PBEsol+D3 gives AlN (under uniaxial strain of -1.6% in the [0001] direction) a hole effective mass mh* harmonically averaged over directions of 0.636 m₀, a total energy per atom referenced to zero strain of 2.548 meV atom⁻¹ and a tension-positive uniaxial stress of -4.844 GPa. PBE predicts that Na2MgF4 [I4/mmm] has a hole effective mass mh* harmonically averaged over directions of 3.432 m₀. rVV10 predicts that ottemannite Sn2S3 (biaxially strained by +3% in the (010) plane) has a hole effective mass mh* harmonically averaged over directions of 0.789 m₀, a total energy per atom referenced to zero strain of 6.197 meV atom⁻¹ and a direction-averaged in-plane stress σip (positive for tension) of 1.240 GPa. LDA predicts that Mg3CdZn2O6 [P3m1] has a hole effective mass mh* harmonically averaged over directions of 0.983 m₀. r²SCAN+rVV10 predicts that Hg2SO4 [P2/c] has a hole effective mass mh* harmonically averaged over directions of 0.507 m₀. PBE gives Cu2AlGaO4 [P-3m1] (remark: doubtful) a hole effective mass mh* harmonically averaged over directions of 7.274 m₀. PBE gives Ba2ZrTiO6 [P4/mmm] (biaxially strained by -1.5% in the (110) plane) (remark: doubtful) a hole effective mass mh* harmonically averaged over directions of 1.284 m₀. PBE+rVV10L gives InGaS2 [P-6m2] (biaxially strained by -1% in the (0001) plane) a hole effective mass mh* harmonically averaged over directions of 0.377 m₀. vdW-DF-C09 gives Ta2O5 [Pmm2] a hole effective mass mh* harmonically averaged over directions of 1.751 m₀. PBE+D3 gives CaMg2Sb2 [P-3m1] a hole effective mass mh* harmonically averaged over directions of 0.191 m₀. rev-vdW-DF2 predicts that h-BN [P63/mmc] (under +2.25% shear between [11-20] and [1-100]) (remark: doubtful) has a hole effective mass mh* harmonically averaged over directions of 0.957 m₀. LAK gives InGa3P4 [R3m] a hole effective mass mh* harmonically averaged over directions of 0.313 m₀. PBEsol predicts that Sr2CaGa3Sn3H3 [R3] has a hole effective mass mh* harmonically averaged over directions of 0.074 m₀, a Hill shear modulus of 33.47 GPa, a modulus of elasticity (Hill average) of 80.44 GPa, an elastic stiffness coefficient c11 of 117.4 GPa and an elastic stiffness coefficient c12 of 31.93 GPa. r²SCAN gives CsPbI2Br perovskite [P4/mmm] a hole effective mass mh* harmonically averaged over directions of 0.162 m₀. PBE gives Al3As2Sb [P3m1] (under +1.5% shear between [11-20] and [1-100]) a hole effective mass mh* harmonically averaged over directions of 0.226 m₀, a total energy per atom referenced to zero strain of 0.705 meV atom⁻¹ and a shear stress σs of 0.584 GPa. PBE predicts that paratellurite (TeO2) (under uniaxial strain of -2.4% in the [110] direction) has a hole effective mass mh* harmonically averaged over directions of 1.887 m₀.